Simulation summary

According to HSE06, Rb2WClI4Br in I4mm (remark: doubtful: it includes the strain energy of another functional's geometry) has a ΔE_mix vs. I4mm Rb2WClBr5 and I4mm Rb2WClI5 of -21.10 meV per atom. According to PBEsol, Rb2WClI3Br2 in Cm (remark: doubtful: the cell and its end members may not have kept one structure) has a ΔE_mix vs. I4mm Rb2WClBr5 and I4mm Rb2WClI5 of 3.410 meV per atom. At the HSE06 level, Rb2WClI2Br3 in Fmm2 (remark: doubtful: it includes the strain energy of another functional's geometry) shows a ΔE_mix vs. I4mm Rb2WClBr5 and I4mm Rb2WClI5 of -0.689 meV per atom.